First-principles data

AgCuI2 (I-42d) was studied in r²SCAN, where its incompressibility equals 36 GPa. Within GGA-PBEsol, the (310) surface plane of Rb3Hg4Bi2 (C2/m) is found to have a surface energy γ of 0.27 J/m^2.